Simulation summary

At the LDA level, ZrSiGeO6 in P2 shows an effective mass of electrons of 0.67 m_0. At the r2SCAN level, Ga5AlSb6 in P3m1 (at 4.5 GPa) shows an effective mass of electrons of 0.11 m_0.